DFT results

r²SCAN predicts that a C15 CaNi2(100) slab (terminated by a half-occupied layer of Ni over Ca) has a change in distance of the outermost Ni atoms from the slab midplane on relaxation of -0.28 angstrom. r²SCAN+rVV10 gives a random mixed crystal of Ge0.625Cu0.375Se in Pnma, orthorhombic (remark: The cell didn't keep the structure that is given, since its atoms moved up to 1.9 Å from their sites, so its values are those of a distorted form) an E_mix of 46.2 meV/atom, a regular-solution coefficient of the mixing energy of 0.394 eV per shared site, a net spin moment ms of 0.00 μ_B/atom, a ρ of 5.96 g/cc and a unit-cell volume increase over the Vegard value of -4.7 %.